Simulation summary

CaPbSn2F4I4 (P4mm), 1:1 superlattice by SCAN => m_h* (harmonic average over directions) 1.817 mₑ
LaScTaNbO8 (P1), 2:2 superlattice by PBEsol => m_h* (harmonic average over directions) 2.002 mₑ
Ga2InN3 (P3m1) by AM05 => m_h* (harmonic average over directions) 0.218 mₑ
WMoS2Te2 (P3m1) by r2SCAN+rVV10 => m_h* (harmonic average over directions) 0.894 mₑ
magnesium metastannate (R3m) by PBEsol => m_h* (harmonic average over directions) 2.304 mₑ
AlGaB4N6 (Pm), 1 + 1 superlattice by r2SCAN => m_h* (harmonic average over directions) 0.782 mₑ
LaTeF (P6_3mc) by PBEsol => m_h* (harmonic average over directions) 0.881 mₑ, shear modulus (VRH average) 10.74 GPa, Young's modulus (Voigt–Reuss–Hill average) 30.23 GPa, C11 82.15 GPa, C12 46.12 GPa, C13 28.90 GPa
Sr4As2O (I4/mmm) by PBEsol => m_h* (harmonic average over directions) 0.343 mₑ
AlGaP2 (P-4m2), 4:4 superlattice by GLLB-SC => m_h* (harmonic average over directions) 0.357 mₑ
ScTaO4 (Cmmm) by PBE => m_h* (harmonic average over directions) 2.156 mₑ, shear modulus (VRH average) 93.89 GPa, Young's modulus (Voigt–Reuss–Hill average) 241.2 GPa, largest normal-mode wavenumber at the simulation cell's Brillouin-zone center 790.2 cm-1
Cu2ScGaO4 (P-3m1), 1:1 superlattice by LDA+U (remark: doubtful) => m_h* (harmonic average over directions) 2.193 mₑ
HfZrGeSiO8 (P2), 2:2 superlattice by rSCAN => m_h* (harmonic average over directions) 1.545 mₑ
In3AlAs2P2 (Cm), 2:2 superlattice by PBEsol => m_h* (harmonic average over directions) 0.109 mₑ
ScAlB2N4 (P3m1), 3:3 superlattice by PBEsol => m_h* (harmonic average over directions) 1.052 mₑ
CuAu-ordered GaAlAs2 by PBE => m_h* (harmonic average over directions) 0.161 mₑ
AlGaPAs (R3m) by GLLB-SC => m_h* (harmonic average over directions) 0.255 mₑ
TiSi2C3 (P6_3mc) by LDA => m_h* (harmonic average over directions) 0.744 mₑ
HgZnS2 (P3m1) by revTPSS => m_h* (harmonic average over directions) 0.242 mₑ
RbLaHf2O6 (Amm2) by PBE => m_h* (harmonic average over directions) 1.387 mₑ
GaBP2O8 (P-4), 1:1 superlattice by PBEsol (remark: doubtful) => m_h* (harmonic average over directions) 5.545 mₑ
In2GaAlAs2P2 (Pmm2), 3:3 superlattice by GLLB-SC => m_h* (harmonic average over directions) 0.209 mₑ
CuAu-ordered GaInP2 (P-4m2) by PBEsol => m_h* (harmonic average over directions) 0.130 mₑ
CaCdCl4 (C2/m) by PBE+D3(BJ) (remark: doubtful) => m_h* (harmonic average over directions) 1.515 mₑ
Zn2STe (P3m1) by PBE (remark: doubtful: the gap is so narrow that the bands may be inverted) => m_h* (harmonic average over directions) 0.223 mₑ